[r2SCAN+rVV10] Ca:HfO2 in the non-polar Pbcn phase, with Ca on 3.12% of cation sites and compensating V_O on 1.56% of O sites, epitaxially strained to the (001) plane of the polar phase at -2% biaxial strain, in its own lowest-energy orientation, single Hf31CaO63 SQS: effective coordination of Ca atoms = 5.0, mean bond length around Ca = 2.263 Å, effective coordination of Hf atoms = 5.7, mean bond length around Hf = 2.071 Å, effective coordination of O atoms = 2.9, mean bond length around O = 2.074 Å